According to r2SCAN, the recoil ejection of GeCl from the surface of Ge(100)-(2×1), with one Cl on each dimer atom (kick 25° from the outward normal at a random open azimuth to the group GeCl as a whole, which has 3 Ge-Ge bonds to the surface and whose Ge lies 2.03 Å below the highest atom, 1.28 nm² cell at 0 K) has an average Ge–Ge bond distance to the substrate before the kick of 2.47 Å, a Ge-Cl bond length within the group before the kick of 2.16 Å and a total Bader charge of the group before recoil of -0.01 e.

At the r2SCAN level, the recoil ejection of GeCl from the surface of 2×1-reconstructed Si₀.₅Ge₀.₅(100) with one H on each dimer atom, modified by H-to-Cl replacement at 4.9 per nm² (kick away from the surface along its normal, on GeCl as a whole, 2 Ge-Ge and 1 Ge-Si anchoring bonds, Ge 2.06 Å below the topmost atom, 1.22 nm² cell, 0 K) shows an average Ge–Ge bond distance to the substrate before the kick of 2.45 Å, an initial length of the Ge–Si bond to the surface of 2.47 Å, a Ge-Cl bond length within the group before the kick of 2.17 Å and a total Bader charge of the group before recoil of -0.13 e.